With r2SCAN-D4//ωB97X-D3(BJ), we obtain for the Cl⁻ + GeCl₂(NC₄H₈)⁺ ion-pair channel of gas-phase GeCl₃(NC₄H₈) under electron impact (ligand: pyrrolidino) (remark: not checked against measurements) a thermodynamic threshold energy at 0 K of 7.38 eV.

With r2SCAN-D4//ωB97X-D3(BJ), we obtain for the gas-phase dissociative electron attachment e⁻ + Hf(NMe2)(OEt) → Hf(NMe2) + OEt⁻ (remark: not checked against measurements) a thermodynamic threshold energy at 0 K of 3.36 eV.

With PBE0-D3(BJ)//ωB97X-D3(BJ), we obtain for the gas-phase ion-pair formation e⁻ + ZnMe(OSiMe3) → ZnMe⁺ + OSiMe3⁻ + e⁻ (remark: not checked against measurements) a thermodynamic threshold energy at 0 K of 8.98 eV.

With PBE0-D3(BJ)//ωB97X-D3(BJ), we obtain for the gas-phase dissociative ionization e⁻ + PH(NMe2) → P(NMe2) + H⁺ + 2 e⁻ (remark: not checked against measurements) a thermodynamic threshold energy at 0 K of 16.77 eV.

With r2SCAN-D4//ωB97X-D3(BJ), we obtain for the gas-phase dissociative ionization e⁻ + Pt(CO)2(CNMe) → Pt(CO)(CNMe)⁺ + CO + 2 e⁻ (CNMe: methyl isocyanide) (remark: not checked against measurements) a thermodynamic threshold energy at 0 K of 9.31 eV.

Calculations on the gas-phase ion-pair formation e⁻ + ZnEt(OtBu) → ZnEt⁻ + OtBu⁺ (rearranged) + e⁻ with B2GP-PLYP-D3(BJ)//ωB97X-D3(BJ) (remark: not checked against measurements) yield a thermodynamic threshold energy at 0 K of 8.94 eV.

Calculations on the dissociation of an isolated TaClBr₄ molecule into TaBr₄ and Cl⁻ upon capture of a free electron with B2GP-PLYP-D3(BJ)//ωB97X-D3(BJ) (remark: not checked against measurements) yield a thermodynamic threshold energy at 0 K of 0.15 eV.

Calculations on the gas-phase dissociative ionization e⁻ + ZnCl(dmp) → Zn(dmp) + Cl⁺ + 2 e⁻ (dmp: 3-dimethylaminopropyl) with B2GP-PLYP-D3(BJ)//ωB97X-D3(BJ) (remark: not checked against measurements) yield a thermodynamic threshold energy at 0 K of 17.76 eV.

With B2GP-PLYP-D3(BJ)//ωB97X-D3(BJ), we obtain for the gas-phase ion-pair formation e⁻ + GaH2(NHtBu) → GaH2⁻ + NHtBu⁺ (rearranged) + e⁻ (remark: not checked against measurements) a thermodynamic threshold energy at 0 K of 7.64 eV.

With ωB97M-V//ωB97X-D3(BJ), we obtain for the gas-phase dipolar dissociation e⁻ + OsCl → Os⁺ + Cl⁻ + e⁻ (remark: not checked against measurements; includes a large, rough spin-orbit shift) a thermodynamic threshold energy at 0 K of 8.48 eV.

Calculations on the H⁻ + Rh(CO)₂⁺ ion-pair channel of gas-phase RhH(CO)₂ under electron impact with ωB97M-V//ωB97X-D3(BJ) (remark: not checked against measurements; a ground state's spin is unsure) yield a thermodynamic threshold energy at 0 K of 9.82 eV.

With ωB97M-V//ωB97X-D3(BJ), we obtain for dissociative electron attachment to gas-phase CF₃Br yielding CF₃⁻ + Br (remark: not checked against measurements) a thermodynamic threshold energy at 0 K of 1.15 eV.

Calculations on the O⁻ + SnCl₂⁺ ion-pair channel of gas-phase SnOCl₂ under electron impact with r2SCAN-D4//ωB97X-D3(BJ) (remark: not checked against measurements) yield a thermodynamic threshold energy at 0 K of 10.77 eV.

Calculations on the gas-phase dissociative ionization e⁻ + BCl3(PMe3) → BCl2(PMe3) + Cl⁺ + 2 e⁻ with B2GP-PLYP-D3(BJ)//ωB97X-D3(BJ) (remark: not checked against measurements) yield a thermodynamic threshold energy at 0 K of 17.53 eV.

Calculations on dissociative electron attachment to gas-phase Rh(allyl) yielding allyl⁻ and Rh with r2SCAN-D4//ωB97X-D3(BJ) (remark: not checked against measurements; a ground state's spin is unsure; an atom's spin-orbit lowering may be too small) yield a thermodynamic threshold energy at 0 K of 2.65 eV.

Calculations on the gas-phase dissociative electron attachment e⁻ + GeF4(OMe2) → GeF3(OMe2)⁻ (as loosely held pieces) + F with PBE0-D3(BJ)//ωB97X-D3(BJ) (remark: not checked against measurements) yield a thermodynamic threshold energy at 0 K of 1.53 eV.

With PBE0-D3(BJ)//ωB97X-D3(BJ), we obtain for the gas-phase ion-pair formation e⁻ + SiH2(OSiMe3) → SiH2⁻ + OSiMe3⁺ (rearranged) + e⁻ (remark: not checked against measurements) a thermodynamic threshold energy at 0 K of 9.33 eV.

With r2SCAN-D4//ωB97X-D3(BJ), we obtain for the gas-phase dissociative ionization e⁻ + CHFBr → CHBr + F⁺ + 2 e⁻ (remark: not checked against measurements; a ground state's spin is unsure) a thermodynamic threshold energy at 0 K of 22.49 eV.

With PBE0-D3(BJ)//ωB97X-D3(BJ), we obtain for the gas-phase dissociative electron attachment e⁻ + TaH2F3 → TaHF3 + H⁻ (remark: not checked against measurements) a thermodynamic threshold energy at 0 K of 2.14 eV.

With B2GP-PLYP-D3(BJ)//ωB97X-D3(BJ), we obtain for dissociative electron attachment to gas-phase SiFClI yielding SiClI⁻ + F (remark: not checked against measurements) a thermodynamic threshold energy at 0 K of 3.20 eV.

With B2GP-PLYP-D3(BJ)//ωB97X-D3(BJ), we obtain for the gas-phase dissociative electron attachment e⁻ + GaBr2I → GaBrI + Br⁻ (remark: not checked against measurements) a thermodynamic threshold energy at 0 K of 0.21 eV.

Calculations on the gas-phase ion-pair formation e⁻ + PhCF3 → Ph⁺ + CF3⁻ + e⁻ (parent molecule: trifluoromethylbenzene) with PBE0-D3(BJ)//ωB97X-D3(BJ) (remark: not checked against measurements) yield a thermodynamic threshold energy at 0 K of 11.28 eV.

Calculations on the O⁻ + ZrBr⁺ ion-pair channel of gas-phase ZrOBr under electron impact with CCSD(T)//ωB97X-D3(BJ) (remark: not checked against measurements; some of this molecule's thresholds have a large triples correction) yield a thermodynamic threshold energy at 0 K of 13.14 eV.

Calculations on the gas-phase dissociative electron attachment e⁻ + AlEt → Al⁻ + C2H5 with r2SCAN-D4//ωB97X-D3(BJ) (remark: not checked against measurements) yield a thermodynamic threshold energy at 0 K of 1.90 eV.